First-principles data

| Crystal | Symmetry | Functional | Mixing energy relative to KHI2 and RbHI2 in the I4/mcm structure [meV/atom] |
|---|---|---|---|
| RbKH2I4 | I422 | r²SCAN-L | 1.979 |